DFT results

crystal; system; functional; remark; result
InGaZnO4 (amorphous); "O atom (bonded to 1 In, 1 Ga and 2 Zn; 2.97 Å from the defect) at an O vacancy (charge 0; the missing O was bonded to 1 In and 2 Zn; nearest metals Zn at 1.9 Å, In at 1.9 Å, Zn at 2.3 Å, Ga at 2.8 Å and Ga at 3.0 Å)"; r2SCAN meta-GGA; "such values missed their lab check; a learned potential made the glass"; "C_Q(¹⁷O) -2.84 MHz; electric-field-gradient (EFG) asymmetry η 0.70"
amorphous In-Ga-Zn-O (In:Ga:Zn = 2:1:1); "O atom (bonded to 2 In and 2 Zn; 2.74 Å from the defect) at an O vacancy holding two H (charge +2; as one H on metal and a hydroxyl; the missing O was bonded to 2 In and 2 Zn; nearest metals Zn at 1.9 Å, In at 2.2 Å, In at 2.2 Å, Zn at 2.6 Å and Zn at 3.5 Å)"; r2SCAN meta-GGA; "such values missed their lab check; a learned potential made the glass"; "C_Q(¹⁷O) 2.09 MHz; electric-field-gradient (EFG) asymmetry η 0.74"
amorphous In-Ga-Zn-O (In:Ga:Zn = 2:3:1); "O atom (bonded to 2 In and 1 Ga; 2.63 Å from the defect) at an O vacancy holding one H (charge -1; as H on metal; the missing O was bonded to 2 In, 1 Ga and 1 Zn; nearest metals In at 1.5 Å, In at 1.8 Å, In at 2.6 Å, In at 2.8 Å and Ga at 3.4 Å)"; LAK on r2SCAN geometries; "such values missed their lab check; a learned potential made the glass; metals trap two of the electrons, and in HSE06 such forms are almost never as stable as charge +1"; C_Q(¹⁷O) 3.87 MHz
amorphous ternary oxide containing indium and gallium in a mole ratio of 1 to 1; O atom (bonded to 3 Ga at 1.90 to 1.96 Å), melt-quench model no. 2, without defects; r2SCAN meta-GGA; "such values missed their lab check; a learned potential made the glass"; "C_Q(¹⁷O) 4.33 MHz; electric-field-gradient (EFG) asymmetry η 0.35"
amorphous In-Ga-Zn-O (In:Ga:Zn = 1:1:2); "O atom (bonded to 1 In and 2 Ga; 3.03 Å from the defect) at an O vacancy holding one H (charge -1; as H on metal; the missing O was bonded to 2 Ga and 1 Zn; nearest metals Ga at 1.6 Å, Zn at 2.0 Å, In at 3.0 Å, Zn at 3.2 Å and Zn at 3.4 Å)"; HSE06 on r2SCAN geometries; "such values missed their lab check; a learned potential made the glass; it may ionize in a larger cell; metals trap two of the electrons, and in HSE06 such forms are almost never as stable as charge +1; includes a lasting rearrangement of the glass"; C_Q(¹⁷O) 5.93 MHz
amorphous In-Zn oxide (In:Zn = 1:1); O atom (bonded to 2 In and 2 Zn at 2.03 to 2.34 Å), defect-free, quenched sample 2; HSE06 on r2SCAN geometries; "such values missed their lab check; a learned potential made the glass"; C_Q(¹⁷O) 4.39 MHz
amorphous In-Ga-Zn oxide (In:Ga:Zn = 1:3:6); "O atom (bonded to 1 In and 3 Zn; 3.42 Å from the defect) at an O vacancy (charge 0; the missing O was bonded to 1 In, 1 Ga and 2 Zn; nearest metals Ga at 1.7 Å, Zn at 1.7 Å, Zn at 1.9 Å, In at 2.8 Å and Ga at 3.5 Å)"; r2SCAN meta-GGA; "such values missed their lab check; a learned potential made the glass"; "C_Q(¹⁷O) 3.66 MHz; electric-field-gradient (EFG) asymmetry η 0.69"
amorphous In-Ga-Zn-O (In:Ga:Zn = 3:1:2); O atom (bonded to 1 In, 1 Ga and 2 Zn at 1.91 to 2.14 Å), melt-quench model no. 6, without defects; LAK on r2SCAN geometries; "such values missed their lab check; a learned potential made the glass"; C_Q(¹⁷O) 2.95 MHz
amorphous ternary oxide containing indium and gallium in a mole ratio of 1 to 2; "O atom (bonded to 1 In and 3 Ga; 3.58 Å from the defect) at an O vacancy (charge 0; the missing O was bonded to 1 In and 2 Ga; nearest metals Ga at 1.6 Å, Ga at 1.7 Å, In at 2.2 Å, In at 3.3 Å and Ga at 3.5 Å)"; r2SCAN meta-GGA; "such values missed their lab check; a learned potential made the glass"; "C_Q(¹⁷O) 4.82 MHz; electric-field-gradient (EFG) asymmetry η 0.13"
amorphous In-Ga-Zn-O (In:Ga:Zn = 10:1:1); O atom (bonded to 4 In at 2.09 to 2.25 Å), melt-quench model no. 3, without defects; LAK on r2SCAN geometries; "such values missed their lab check; a learned potential made the glass"; C_Q(¹⁷O) -2.68 MHz
Ga2O3 (amorphous); "O atom (neighbours Ga at 1.82 Å (which has 4 O), Ga at 1.92 Å (5 O), Ga at 1.98 Å (4 O); 2.71 Å from the defect) at an O vacancy holding one H (charge +1; as H on metal; the missing O was bonded to 3 Ga; nearest metals Ga at 1.8 Å, Ga at 2.0 Å, Ga at 2.9 Å, Ga at 3.0 Å and Ga at 3.4 Å)"; LAK on r2SCAN geometries; "such values missed their lab check; a learned potential made the glass"; "C_Q(¹⁷O) 5.32 MHz; electric-field-gradient (EFG) asymmetry η 0.80"
amorphous In-Ga-Zn-O (In:Ga:Zn = 2:2:1); O atom (bonded to 1 Ga and 2 Zn at 1.85 to 2.01 Å), melt-quench model no. 2, without defects; r2SCAN with semicore states; "such values missed their lab check; a learned potential made the glass; the sign means little, as η is near 1"; C_Q(¹⁷O) -4.53 MHz
amorphous In-Ga-Zn-O (In:Ga:Zn = 3:1:1); O atom (bonded to 2 In and 1 Zn at 1.91 to 2.03 Å), melt-quench model no. 1, without defects; r2SCAN meta-GGA; "such values missed their lab check; a learned potential made the glass"; "C_Q(¹⁷O) 4.06 MHz; electric-field-gradient (EFG) asymmetry η 0.25"
amorphous In-Ga-Zn-O (In:Ga:Zn = 1:1:4); "O atom (bonded to 1 Ga and 2 Zn; to 1 In, 1 Ga and 2 Zn without the defect; 2.44 Å from the defect) at an O vacancy (charge +2; the missing O was bonded to 4 Zn; nearest metals Zn at 2.0 Å, Zn at 2.1 Å, Zn at 2.2 Å, Zn at 2.8 Å and Zn at 3.3 Å)"; LAK on r2SCAN geometries; "such values missed their lab check; a learned potential made the glass"; C_Q(¹⁷O) 3.74 MHz
amorphous ternary oxide containing indium and gallium in a mole ratio of 1 to 5; "O atom (bonded to 1 In and 3 Ga; 2.67 Å from the defect) at an O vacancy holding one H (charge -1; as H on metal; the missing O was bonded to 1 In and 2 Ga; nearest metals Ga at 1.9 Å, In at 2.0 Å, Ga at 2.4 Å, Ga at 3.4 Å and Ga at 3.6 Å)"; HSE06 on r2SCAN geometries; "such values missed their lab check; a learned potential made the glass; metals trap two of the electrons, and in HSE06 such forms are almost never as stable as charge +1; the sign means little, as η is near 1"; C_Q(¹⁷O) 3.12 MHz
amorphous In-Ga-Zn-O (In:Ga:Zn = 2:1:2); "O atom (bonded to 1 In and 3 Zn; 3.80 Å from the defect) at interstitial H (charge +1; as a hydroxyl; nearest metals Ga at 2.4 Å, In at 2.4 Å, In at 2.7 Å, Zn at 2.8 Å and Zn at 3.0 Å)"; HSE06 on r2SCAN geometries; "such values missed their lab check; a learned potential made the glass"; C_Q(¹⁷O) 2.73 MHz
amorphous ternary oxide containing gallium and zinc in a mole ratio of 5 to 1; O atom (bonded to 3 Ga at 1.83 to 1.95 Å), melt-quench model no. 2, without defects; HSE06 on r2SCAN geometries; "such values missed their lab check; a learned potential made the glass"; C_Q(¹⁷O) 4.55 MHz
amorphous In-Ga-Zn-O (In:Ga:Zn = 1:3:2); "O atom (bonded to 2 Ga and 1 Zn; 3.06 Å from the defect) at interstitial H (charge +1; as a hydroxyl; nearest metals Ga at 2.3 Å, Zn at 2.4 Å, Ga at 3.3 Å, Zn at 3.3 Å and Zn at 3.4 Å)"; LAK on r2SCAN geometries; "such values missed their lab check; a learned potential made the glass"; C_Q(¹⁷O) 5.43 MHz
amorphous In-Ga-Zn-O (In:Ga:Zn = 5:1:6); "O atom (bonded to 1 Ga and 2 Zn; 3.26 Å from the defect) at interstitial H (charge -1; as H on metal; nearest metals Zn at 1.7 Å, Zn at 1.7 Å, Zn at 1.8 Å, In at 2.9 Å and Zn at 3.3 Å)"; r2SCAN meta-GGA; "such values missed their lab check; a learned potential made the glass; usually not the lowest form at this charge; includes a lasting rearrangement of the glass; the sign means little, as η is near 1"; "C_Q(¹⁷O) -2.76 MHz; electric-field-gradient (EFG) asymmetry η 0.97"
amorphous In-Zn oxide (In:Zn = 2:1); O atom (bonded to 3 In and 1 Zn at 1.94 to 2.29 Å), defect-free, quenched sample 1; r2SCAN with semicore states; "such values missed their lab check; a learned potential made the glass"; C_Q(¹⁷O) -2.31 MHz
amorphous ternary oxide containing indium and gallium in a mole ratio of 3 to 1; O atom (bonded to 4 In at 2.29 to 2.33 Å), melt-quench model no. 4, without defects; r2SCAN with semicore states; "such values missed their lab check; a learned potential made the glass; the sign means little, as η is near 1"; C_Q(¹⁷O) 2.60 MHz
amorphous Ga-Zn oxide (Ga:Zn = 1:2); "O atom (bonded to 2 Ga and 1 Zn; 2.66 Å from the defect) at interstitial H (charge -1; as H on metal; nearest metals Ga at 1.6 Å, Zn at 1.8 Å, Zn at 2.8 Å, Ga at 2.9 Å and Ga at 2.9 Å)"; LAK on r2SCAN geometries; "such values missed their lab check; a learned potential made the glass; usually not the lowest form at this charge"; C_Q(¹⁷O) 5.33 MHz
amorphous In-Ga-Zn-O (In:Ga:Zn = 4:2:3); "O atom (bonded to 1 In and 2 Ga; 2.03 Å from the defect) at interstitial H (charge -1; as a hydroxyl; nearest metals Zn at 2.6 Å, In at 2.6 Å, In at 2.7 Å, Ga at 2.8 Å and Ga at 3.1 Å)"; LAK on r2SCAN geometries; "such values missed their lab check; a learned potential made the glass; it may ionize in a larger cell; metals trap two of the electrons, and in HSE06 such forms are almost never as stable as charge +1"; C_Q(¹⁷O) -4.15 MHz
amorphous In-Ga-Zn-O (In:Ga:Zn = 5:1:3); "O atom (bonded to 3 In and 1 Zn; 2.56 Å from the defect) (the higher in coupling of 2 such) at interstitial H (charge -1; as H on metal; nearest metals In at 1.9 Å, In at 1.9 Å, In at 2.5 Å, In at 2.8 Å and Zn at 3.3 Å)"; HSE06 on r2SCAN geometries; "such values missed their lab check; a learned potential made the glass; usually not the lowest form at this charge"; C_Q(¹⁷O) 4.62 MHz